{"compound": "gas-phase dissociation Si(NMe2)2(OMe)⁻ → Si(NMe2)(OMe) + NMe2⁻", "method": "ωB97M-V//ωB97X-D3(BJ)", "remark": "not checked against measurements", "reaction energy for dissociation at 0 K [eV]": 2.46}
{"compound": "gas-phase dissociation RhMe(CO)4⁻ → Rh(CO)4⁻ + CH3", "method": "ωB97M-V//ωB97X-D3(BJ)", "remark": "not checked against measurements; the ion is at best metastable", "reaction energy for dissociation at 0 K [eV]": -0.05}